PBEsol run on Ge segregated at the Σ9 (114)[1-10] symmetric tilt grain boundary in fcc Rh, one solute per 1.23 nm² of boundary area (remark: the same calculation in r2SCAN missed its lab check) finished: solute binding energy at the most stable site relative to a substitutional site in bulk Rh, negative if bound = -0.37 eV